When Sc on Hf's site next to Ta on Hf's site in monoclinic HfO2 (space group P21/c) (in its lowest form at each charge) is calculated with DD-r2SCAN (remark: not checked against measurements), the relaxation volume in charge state +1 with the Fermi level at the valence band maximum is -3.7 Å^3 and the charge-state +1 relaxation volume, Fermi level pinned to the conduction band edge is -2.5 Å^3.
When antipolar orthorhombic (Pbca) Hf<sub>0.25</sub>Zr<sub>0.75</sub>O<sub>2</sub> doped with 6.25 cat.% Y, charge-compensated by oxygen vacancies on 1.56% of the O sites (fully relaxed, single Zr<sub>23</sub>Hf<sub>7</sub>Y<sub>2</sub>O<sub>63</sub> SQS) is calculated with HSE06 on r2SCAN+rVV10 geometries (remark: not checked against measurements), the theoretical band gap (counting any defect levels) is 5.03 eV.
When the reaction Al(C2H5)3Cl* + RuCl3* → Al(C2H5)2Cl* + Ru(C2H5)Cl3* on Al/Ru-terminated RuAl(110) is calculated with harmonic transition-state theory on rev-vdW-DF2 (remark: this method missed its lab check on barriers; a bond is so stretched that an adsorbate may be little more than its pieces; the barrier may be far too high, as the path may not begin at the reactant's lowest pose; no saddle, as the path falls straight to the products), the log10 of the forward rate coefficient in s⁻¹ per surface site at 200 °C, for unit coverages of the reactants is 8.2, the log10 of the forward rate coefficient in s⁻¹ per surface site at 300 °C, for unit coverages of the reactants is 8.8 and the log10 of the forward rate coefficient in s⁻¹ per surface site at 400 °C, for unit coverages of the reactants is 9.3.
We ran r2SCAN+rVV10 on one hydrogen atom on free-standing single-layer hexagonal BN containing a single nitrogen vacancy (at the permeation transition state, relaxed defect with two inequivalent sides, one labeled upper) and found that its maximum guest harmonic frequency in the rigid-sheet approximation is 3131 cm⁻¹, its harmonic vib. freq. of the guest (2nd highest, frozen host) is 1285 cm⁻¹ and its 3rd highest normal-mode wavenumber of the guest with the substrate frozen, imaginary modes negative is -496 cm⁻¹.
When Au at the Zr position (Au<sub>Zr</sub>) in monoclinic ZrO<sub>2</sub> (space group P2<sub>1</sub>/c) (q = 0, S = 1/2, approximately C1 symmetry) is calculated with PBEsol on HSE06 geometries (remark: this charge is never the stable one), the integrated spin density summed over all Au sites is 0.02 electrons, the integrated spin density summed over all O sites is 1.01 electrons and the integrated spin density summed over all Zr sites is -0.03 electrons.
When a regular Si-Si bond with added S near the interface of SiO2 on Si0.75Ge0.25(001) strained to Si (1.6 Å into the Si0.75Ge0.25 from interface 1) is calculated with HISS (remark: one site in one model; not checked against measurements), the S binding energy at fixed charge state q = 0 (free-atom reference, positive = bound) is 3.47 eV, the energy cost of removing the bound S as a free atom with the Fermi energy at the valence band edge E<sub>v</sub> of Si<sub>0.75</sub>Ge<sub>0.25</sub> is 3.47 eV, the E<sub>b</sub> vs. free S atom (E<sub>F</sub> = E<sub>v</sub> + E<sub>g</sub>/2 in Si<sub>0.75</sub>Ge<sub>0.25</sub>, > 0 if bound) is 3.47 eV and the E<sub>bind</sub>(S) (isolated-atom reference, exothermic positive, E<sub>F</sub> = E<sub>CBM</sub> of Si<sub>0.75</sub>Ge<sub>0.25</sub>) is 3.47 eV.
We ran r²SCAN on ZnS (space group F-43m) (in tension along [110], other stresses relaxed) and found that its separation of the zinc–sulfur neighbours most extended by the load at 0% applied tensile strain is 2.335 Å, its separation of the zinc–sulfur neighbours most extended by the load at 1% applied tensile strain is 2.341 Å, its separation of the zinc–sulfur neighbours most extended by the load at 2.5% applied tensile strain is 2.350 Å, its separation of the zinc–sulfur neighbours most extended by the load at 5% applied tensile strain is 2.367 Å, its separation of the zinc–sulfur neighbours most extended by the load at 7.5% applied tensile strain is 2.387 Å and its separation of the zinc–sulfur neighbours most extended by the load at 10% applied tensile strain is 2.409 Å.
When a Ga atom (bonded to 4 O; 2.07 Å from the defect) at an O vacancy (charge +2; the missing O was bonded to 2 Ga and 1 Zn; nearest metals Ga at 2.0 Å, Ga at 2.1 Å, Zn at 2.5 Å, Ga at 3.3 Å and Ga at 3.4 Å) in a-GaZnO (Ga:Zn = 1:1) is calculated with r²SCAN (remark: not checked against measurements; a learned potential made the glass; without the cell's charged background, about 0.2 eV higher per unit of positive charge; with the core hole its sign may differ), the Ga 1s XPS binding energy shift (initial-state approximation) referenced to the mean of all Ga sites in the defect-free film is 0.29 eV and the Ga 1s binding energy shift without final-state effects, relative to the same atom in the absence of the defect is 0.22 eV.
When a heterostructure of monolayer ZrS<sub>2</sub> on polar monolayer CuBiP<sub>2</sub>S<sub>6</sub> (cells: √3×√3 on 1×1, rotation: 30°, strained to fit: polar layer, its dipole: away from ZrS<sub>2</sub>, its contact side: without Cu) is calculated with HSE06 on r2SCAN+rVV10 geometries (remark: not checked against measurements), the valence band maximum relative to the vacuum above (at 0.47 of the way from Γ to M in the supercell's folded zone) is -6.859 eV, the layer 1 contribution to the VBM (layers counted from the bottom) is 96 %, the layer 2 contribution to the VBM (layers counted from the bottom) is 4 %, the CBM at supercell M, relative to the vacuum level on the upper side is -5.097 eV, the fraction of the CBM probability density in layer 1 from the bottom is 1 % and the fraction of the CBM probability density in layer 2 from the bottom is 99 %.
We ran ωB97X-V on the transition state for conversion of WH(O)F<sub>3</sub> and H<sub>2</sub> into WH<sub>2</sub>(O)F<sub>2</sub> and HF by homogeneous vapor-phase protonolysis (reaction path with spin multiplicity 1) and found that its magnitude of the imaginary vibrational frequency is 1005 cm⁻¹, its length of the additional W-H bond between the two reactants is 1.99 Å, its order of the additional tungsten-hydrogen bond between the two reacting species from Mayer analysis is 0.21 and its sum of Hirshfeld atomic charges Σq over the fragment from reactant 1 is -0.09 e.
We ran LAK on r2SCAN geometries on a Zn atom (bonded to 4 O; 3.74 Å from the defect) at an O vacancy holding two H (charge +2; as one H on metal and a hydroxyl; the missing O was bonded to 1 Ga and 3 Zn; nearest metals Ga at 1.7 Å, Zn at 2.1 Å, Zn at 2.3 Å, Zn at 2.9 Å and Ga at 3.4 Å) in amorphous Ga-Zn oxide (Ga:Zn = 1:2) (remark: such values missed their lab check; a learned potential made the glass) and found that its ⁶⁷Zn NQCC (C_Q) is -17.6 MHz.
We ran r²SCAN on an O atom (bonded to 2 Si at 1.59 to 1.66 Å with an angle of 166°; 2.2 Å from the defect's centre; 4.0 Å into the amorphous SiO2 from the electrode's outer plane) at an O vacancy (2.0 Å into the amorphous SiO2 from the electrode's outer plane) in a stack of amorphous HfO2 and amorphous SiO2 between TiN(001) electrodes with 1.7 more O per nm² (remark: one small model of the interface; the stack has a lower, rebuilt form) and found that its net atomic charge of O from Bader analysis of the ground state is -1.69 e and its change in the atom's electron count on creating its core hole, for bands within about 1 eV of the Fermi level is 0.00.